compound, case, method, remark, result
migration of the H atom deeper into Mo at its (100) surface, "at 10.1 H nm⁻² (8 in the cell), for the most weakly bound atom with the others left on the surface: lowest-energy site within 2.15 Å → lowest-energy site 2.15 to 4.3 Å deep, tunneling ignored", rev-vdW-DF2 + harmonic transition-state theory, not checked against measurements, log10 of the rate constant in s⁻¹ (200 °C) 9.8; log10 of the rate constant in s⁻¹ (300 °C) 10.4; log10 of the rate constant in s⁻¹ (400 °C) 10.8
migration of the O atom deeper into Ru at its (10-11) surface, "weakest-bound O_ads of 7 per cell (10.6 atoms nm⁻²), starting in the first 2.15 Å below the surface and ending 2.15–4.3 Å below it, both at minimum-energy sites, coadsorbates staying on the surface", r2SCAN+rVV10 + harmonic transition-state theory on rescaled rev-vdW-DF2 geometries and vibrations, not checked against measurements; a host atom moved far off its site, log10 of the rate constant in s⁻¹ (200 °C) -10.6; log10 of the rate constant in s⁻¹ (300 °C) -6.5; log10 of the rate constant in s⁻¹ (400 °C) -3.7
migration of the N atom deeper into Rh at its (100) surface, "weakest-bound N_ads of 3 per cell (5.2 atoms nm⁻²), starting in the first 2.15 Å below the surface and ending 2.15–4.3 Å below it, both at minimum-energy sites, coadsorbates staying on the surface", r2SCAN+rVV10 + harmonic transition-state theory on rescaled rev-vdW-DF2 geometries and vibrations, not checked against measurements, log10 of the rate constant in s⁻¹ (200 °C) -8.0; log10 of the rate constant in s⁻¹ (300 °C) -4.3; log10 of the rate constant in s⁻¹ (400 °C) -1.7
amorphous CaMgSi2O6, "reaction Mg-O + NH3 → Mg-NH2 + H-O of one molecule with one Mg-O bond, at one 2.01 Å bond picked for a low transition state, with the attacked Mg bonded to 4 O, and the leaving O to 1 Si, 2 Mg and 1 Ca at angles of 87°, 113° and 126° to the bond", transition-state theory on r2SCAN+rVV10, "not checked against measurements; a learned potential made the glass; other bonds change too; the search is unsure in glasses with a metal; rough, as the saddle's unstable mode wasn't resolved; no tunnelling or back reaction", "log10 of the rate constant in s⁻¹ (once the molecule is beside the bond, 400 °C) 2.6; log10 of the rate per bond in s⁻¹ (in equilibrium with the gas at 1 bar, 400 °C) -2.2; log10 of the rate constant in s⁻¹ (once the molecule is beside the bond, 900 °C) 6.9; log10 of the rate per bond in s⁻¹ (in equilibrium with the gas at 1 bar, 900 °C) 0.9"
Si52N56H16 model of Si-rich a-SiN:H with 13% hydrogen content, "reaction Si-Si + NH3 → Si-NH2 + H-Si of one molecule with one Si-Si bond, breaking one 2.6 Å bond picked to give a low-energy transition state, where the target Si bonds to 2 N and 2 Si and the outgoing Si to 1 N and 3 Si, making angles of 109°, 112° and 126° with the bond being broken", transition-state theory on r2SCAN+rVV10, not checked against measurements; the glass is a bond-switching model; may be several orders of magnitude too high; a higher saddle may lie on the way; no tunnelling or back reaction, "log10 of the rate constant in s⁻¹ (once the molecule is beside the bond, 25 °C) -2.9; log10 of the rate per bond in s⁻¹ (in equilibrium with the gas at 1 bar, 25 °C) -3.0"
indiffusion of atomic fluorine at the nickel/silicon-terminated NiSi(111) surface, "axes b < a < c, the most weakly bound atom of an adsorbed layer of 5.2 F atoms/nm² (4 per cell), with the others left on the surface, from its most stable site up to 2.15 Å deep to that 2.15 to 4.3 Å deep", BEEF-vdW + harmonic transition-state theory on rescaled rev-vdW-DF2 geometries and vibrations, "not checked against measurements; metastable, as a structure with another adatom moved lies lower", log10 of the rate constant in s⁻¹ (200 °C) 7.6; log10 of the rate constant in s⁻¹ (300 °C) 8.5; log10 of the rate constant in s⁻¹ (400 °C) 9.1
"outward sulfur transport at the TiSi2(111) surface (C54 phase, Si termination)", "with a < b < c, S at 1.5 atoms/nm², initial state the most stable site at most 2.15 Å beneath the surface, final state the most stable surface site", rev-vdW-DF2 + harmonic transition-state theory, "not checked against measurements; the clean surface is partly reconstructed; a host atom moved far off its site; metastable, as a structure with a displaced host atom lies lower; the saddle leads to a state with a displaced host atom", log10 of the rate constant in s⁻¹ (200 °C) 8.8; log10 of the rate constant in s⁻¹ (300 °C) 9.5; log10 of the rate constant in s⁻¹ (400 °C) 10.0
S diffusion into the Si-terminated ZrSi2(021) surface, "setting with b > a > c, 1.6 S per nm², inward path from the most stable surface site to the most stable site up to 2.58 Å deep", RPBE + harmonic transition-state theory on rescaled rev-vdW-DF2 geometries and vibrations, not checked against measurements, log10 of the rate constant in s⁻¹ (200 °C) -38.0; log10 of the rate constant in s⁻¹ (300 °C) -29.2; log10 of the rate constant in s⁻¹ (400 °C) -23.0
amorphous Si4O5N2 network, "reaction Si-N + HBr → Si-Br + H-N of one molecule with one Si-N bond, one representative 1.73 Å bond, attacked Si coordinated by 2 O and 2 N, leaving N by 3 Si at 123° and 125° to that bond", transition-state theory on r2SCAN+rVV10, "not checked against measurements; a learned potential made the glass; may be several orders of magnitude too high; rough, as the saddle's unstable mode wasn't resolved; the attacked bond doesn't fully break; no tunnelling or back reaction", "log10 of the rate constant in s⁻¹ (once the molecule is beside the bond, 25 °C) 3.1; log10 of the rate per bond in s⁻¹ (in equilibrium with the gas at 1 bar, 25 °C) -20.4"
densified a-SiO2, "reaction Si-O + NH3 → Si-NH2 + H-O of one molecule with one Si-O bond, one representative site, d(Si–O) = 1.61 Å, ∠Si–O–Si = 148°, attacked Si bound to 4 O, leaving O to 2 Si", transition-state theory on r2SCAN+rVV10, not checked against measurements; the glass is a bond-switching model; may be several orders of magnitude too high; a higher saddle may lie on the way; no tunnelling or back reaction, "log10 of the rate constant in s⁻¹ (once the molecule is beside the bond, 25 °C) -30.4; log10 of the rate per bond in s⁻¹ (in equilibrium with the gas at 1 bar, 25 °C) -35.0"
a-Si:H with C_H = 10 at.% (simulation cell: H12Si108), "reaction Si-Si + HCl → Si-Cl + H-Si of one molecule with one Si-Si bond, one Si–Si bond (2.33 Å) chosen for a low-lying TS, with 4 Si around the attacked atom and 4 Si around the leaving atom, whose other bonds lie at 89°, 111° and 134° to it", transition-state theory on r2SCAN+rVV10, not checked against measurements; a learned potential made the glass; other bonds change too; may be several orders of magnitude too high; no tunnelling or back reaction, "log10 of the rate constant in s⁻¹ (once the molecule is beside the bond, 25 °C) 3.1"
indiffusion of atomic nitrogen at the aluminum/iridium-terminated IrAl(110) surface, "3 N adatoms per cell (5.9 per nm²), the least tightly bound one going from its lowest-energy adsorbed state to its lowest-energy absorbed state up to 2.15 Å deep, the rest staying on the surface", BEEF-vdW + harmonic transition-state theory on rescaled rev-vdW-DF2 geometries and vibrations, "not checked against measurements; the layer reconstructs the surface, and other reconstructions may be lower; metastable, as a structure with two adatoms bonded lies lower; a lower route may have been missed; the saddle leads to a state with another adatom moved", log10 of the rate constant in s⁻¹ (200 °C) -6.6; log10 of the rate constant in s⁻¹ (300 °C) -3.2; log10 of the rate constant in s⁻¹ (400 °C) -0.8